DFT results

ωB97X-D3(BJ) predicts that the gas-phase addition MoO2Br2 + SiH2Cl2 → MoO(SiH2ClO)Br2Cl has a first reactant's Hirshfeld charge on molybdenum of 0.83 e, a d(Si–Cl) of the reacting bond in the second reactant of 2.04 Å, a Si–Cl Mayer bond order in the second reactant (reacting bond) of 1.18 and a net atomic charge of Si in the second reactant from Hirshfeld analysis of 0.35 e.
ωB97X-D3(BJ) gives the gas-phase addition MoO2F2 + HCHO → Mo(HCOO)(OH)F2 a first reactant's Hirshfeld charge on molybdenum of 1.10 e, a d(H–C) of the reacting bond in the second reactant of 1.12 Å and a H–C Mayer bond order in the second reactant (reacting bond) of 0.94.
ωB97X-D3(BJ) gives the bimolecular oxidative-addition reaction between MoCl4(g) and SiH4(g) producing MoH(SiH3)Cl4(g) a first reactant's Hirshfeld charge on molybdenum of 0.61 e, a d(Si–H) of the reacting bond in the second reactant of 1.48 Å, a Si–H Mayer bond order in the second reactant (reacting bond) of 0.96 and a net atomic charge of Si in the second reactant from Hirshfeld analysis of 0.29 e.
ωB97X-D3(BJ) predicts that the gas-phase oxidative addition Mo(CH2CHCH2)Cp(CO) + H2O → MoH(CH2CHCH2)Cp(OH)(CO) has a first reactant's Hirshfeld charge on molybdenum of 0.43 e, a d(O–H) of the reacting bond in the second reactant of 0.96 Å, an O–H Mayer bond order in the second reactant (reacting bond) of 1.00 and a net atomic charge of O in the second reactant from Hirshfeld analysis of -0.33 e.